DFT results

| Crystal | Symmetry | Functional | Result |
|---|---|---|---|
| Zn2AlO2N | Cmc21 | Boltzmann equation in the hybrid HSE06 | coherence fraction κ_C/κ_L at 300 K (HSE06, BTE) 0.74 %; ratio of largest to smallest principal lattice thermal conductivity at 300 K from the phonon Boltzmann equation at the HSE06 level 1.11; κ_L along the lowest-κ direction at 300 K (HSE06, BTE) 24.18 W m⁻¹ K⁻¹; HSE06 mean relative line width of the phonon modes at 300 K from the Peierls-Boltzmann equation 1.03 %; mean phonon thermal conductivity at 300 K from Boltzmann transport with the HSE06 hybrid functional 25.88 W m⁻¹ K⁻¹; orientation-averaged phonon thermal conductivity at 300 K for a crystallite size of 20 nm, calculated with the HSE06 hybrid functional 4.7 W m⁻¹ K⁻¹ |
| PbInSeI | Pmn21 | HSE06 | calculated minimum direct energy gap 1.48 eV; calculated band gap with SOC 1.13 eV |